DFT results

Task: estimate the r²SCAN result for YB₂C₂ (P4/mbm) (on the lattice of LaB2C2).
Answer: intrinsic resistivity at 300 K 34 μΩ·cm

Q: What does WC give for Sn₄Ag₃ (R-3m)?
A: The lowest ω_opt(Γ) (< 0 if imaginary) is 42.29 1/cm.

Task: estimate the GGA-PBEsol result for Ti3Mo3Ge2Si (P-62m) (+2% uniaxial strain along [0001]).
Answer: V/N 15 Å³ per atom

Q: What does LDA give for GaVF₆ (R-3) (+1.5% biaxial strain in the (0001) plane) (remark: doubtful: it relaxed to a cell whose proportions differ from the given one's by over 8%)?
A: The lowest ω_opt(Γ) (< 0 if imaginary) is 171.5 1/cm.

Task: estimate the r²SCAN result for LiNbO3-type ZnGeO3 (R3c).
Answer: cell length a 5.026 Å, c 13.07 Å, ρ_calc 6.482 g/cm3 and avg. NN distance rNN 1.897 Å

Task: estimate the PET-OMAD-S (machine-learned potential) result for Hf₂CN₄ (P-3m1).
Answer: B0 173 GPa

Task: estimate the MACE-MPA-0 (machine-learned potential) result for CaRuPtSi2 (I-4m2) (remark: without LO-TO splitting).
Answer: top zone-centre optical mode 366 1/cm

Q: What does v2-sregTM give for RbKLiTiOF5 (Imm2)?
A: The calculated lowest direct band-gap energy E_dir is 4.301 eV.

Task: estimate the GGA-PBEsol result for InCdTlI₆ (P312).
Answer: B0 16 GPa

Task: estimate the vdW-DF2 result for MnCoZn4 (P4/mmm) (-2% uniaxial strain along [100]).
Answer: density of states within about 0.2 eV of the Fermi energy 0.580 states/eV per atom, spin polarization near EF -19.83 % and largest single-site spin moment (m_max) 2.456 μ_B

Task: estimate the LDA result for diniobium carbide (P-3m1).
Answer: V/N 14 Å³ per atom

Task: estimate the MACE-MPA-0 (machine-learned potential) result for Sr2CaPbTe4 (P2/m).
Answer: V/N 36 Å³ per atom

Task: estimate the PET-OMat-S (machine-learned potential) result for AlCu₂Pt (Pmm2).
Answer: B0 156 GPa

Task: estimate the TM result for Al₃In₂P₅ (I-4m2) (on the lattice of In2Al3As5).
Answer: calculated lowest direct band-gap energy E_dir 1.539 eV

Task: estimate the PBEsol+DMFT result for V5Fe (P4/mmm) (on the lattice of Ta5Fe).
Answer: maximum long-time d-shell magnetic moment in the paramagnetic phase 1.139 μ_B, largest equal-time local magnetic moment of any d shell 2.205 μ_B and quasiparticle mass enhancement 1/Z 1.943

Q: What does SevenNet-0 (machine-learned potential) give for AlCo₂Si (P4/mmm)?
A: The formation energy from the elements is -0.6 eV atom⁻¹.